Calculated properties

We ran r2SCAN on a Ga atom (bonded to 4 O; to 5 O without the defect; 3.44 Å from the defect) at interstitial H (charge +1; as a hydroxyl; nearest metals Ga at 2.4 Å, Ga at 2.4 Å, Ga at 2.8 Å, Ga at 3.0 Å and Ga at 3.3 Å) in Ga$_{2}$O$_{3}$ (amorphous) (remark: not checked against measurements; a learned potential made the glass; without the cell's charged background, about 0.2 eV higher per unit of positive charge; with the core hole its sign may differ) and found that its initial-state contribution to the Ga 1s binding energy shift from the average over Ga atoms in the defect-free film is 0.66 eV and its Ga 1s binding energy shift in the initial-state approximation, relative to the same atom without the defect is 0.28 eV.